DFT results

1. Ag₃HBr₂ (#164): PBE orientationally averaged effective hole mass (harmonic average) 0.251 m₀
2. TiSi (Cmmm), started as Cmmm: PBEsol formation energy from the elements -0.62 eV atom⁻¹ [observed: TiSi (orthorhombic, Pnma): formation enthalpy -39.2 kcal/mol]
3. AlFeLa₂O₆ (#87), (110)-plane biaxial strain: -3%: MACE-MPA-0 (machine-learned potential) E_strained − E_unstrained 19.75 meV per atom, mean in-plane stress σ∥ (positive = tensile) -9.291 GPa
4. Hg2ClI (I4mm): PBEsol+D3 (remark: doubtful: it includes the strain energy of another functional's geometry) formation energy from the elements -0.51 eV atom⁻¹
5. Pd₃PtSiGe₃ (#6), constrained to the PtNi₃SiGe₃ lattice: LDA electronic DOS in a window of about ±0.2 eV centered on the Fermi energy 0.204 states/eV per atom
6. Sn₂NiCu₃Ag₂ (#160): r2SCAN mean atomic volume 15.5 A^3/atom
7. Al4AsP3 (P-43m), +1.5% biaxial strain in the (111) plane: MACE-MPA-0 (machine-learned potential) E_strained − E_unstrained 5.692 meV per atom, mean in-plane stress σ∥ (positive = tensile) 2.801 GPa
8. Cd4Se3Te (Pmm2): PBEsol Debye characteristic temperature from elastic data 174.2 K